Calculated properties

## Co2PtNi3 in P3m1, -2.4% biaxial strain in the (0001) plane
PBEsol+DMFT results
largest long-lived d-shell local moment in the paramagnetic state: 1.052 Bohr magnetons
largest instantaneous d-electron local moment: 1.691 Bohr magnetons
quasi-particle mass in units of the bare band mass: 2.426

## 2H-CuGaO2, +2% uniaxial strain along [0001]
GGA-PBEsol results
E_strained − E_unstrained: 5.498 meV atom⁻¹
σ (uniaxial, tension positive): 8.424 GPa